DFT results

Crystal  Space group  Case  Theory  Remark  Result
gaseous Ru(O2CH)2⁻  -  doublet, anion of: bis(formato)ruthenium  B2GP-PLYP-D3(BJ)//ωB97X-D3(BJ)  a ground state's spin is unsure  ΔE_elec (quartet − doublet) -0.02 eV
wurtzite GaN  P63mc  Sc on Ga's site next to interstitial H, charge -1, Cs symmetry, local vibrational mode: the 3rd highest of 4  r²SCAN  -  harmonic frequency 1199 cm⁻¹; wavenumber ν̃ in the harmonic approximation for ²H on the defect's H site 885 cm⁻¹
elementary step SiFCH3* → SiCH3* + F* on the Si-terminated (011) surface of PtSi (axes b < a < c)  -  -  harmonic transition-state theory on r²SCAN+rVV10//rev-vdW-DF2  the same calculation in rev-vdW-DF2 missed its lab check on barriers  200 °C forward rate constant, log10(k/s⁻¹) 6.9; 300 °C forward rate constant, log10(k/s⁻¹) 7.8; 400 °C forward rate constant, log10(k/s⁻¹) 8.5; 300 °C reverse rate constant per site at unit coverages, log10(k/s⁻¹) 3.8
otherwise H-covered Si(001)-2×1 with unrebonded SB steps  -  reaction SnCl4(g) → SnCl3* + Cl* (dissociative adsorption) at two neighbouring atoms of a step's edge (bare Si and bare Si), 4.73 nm² cell  RPBE//r²SCAN+rVV10  not checked against measurements  reaction energy ΔE, separated reactants → product, at the most favorable site found -1.80 eV